Calculated properties

Q: What does r2SCAN+rVV10 give for PtRh<sub>5</sub>Te<sub>12</sub> (C2/m)?
A: The Drude plasma energy ħΩ_p is 3.42 eV, the rms band velocity at the Fermi level is 5.01 ×10⁵ m/s, the bulk resistivity × electron mean free path is 22.7 ×10⁻¹⁶ Ω m², the minimum unscreened plasma frequency is 1.94 eV, the ω<sub>p</sub>,max is 4.01 eV and the product of resistivity and electron mean free path along the most favourable axis is 16.7 ×10⁻¹⁶ Ω m².

Q: What does r2SCAN shifted to the HSE06 gap give for Ba<sub>3</sub>Sc<sub>2</sub>O<sub>5</sub>Te (P4/mmm)?
A: The calculated absorption onset relative to the band gap is 0.32 eV, the direct absorption onset at α = 10 μm⁻¹ is 4.21 eV, the α<sub>dir</sub>(589 nm) is 0.00 per μm and the limiting efficiency of a 0.5-micrometre-thick solar cell based on the direct absorption spectrum is 4.7 %.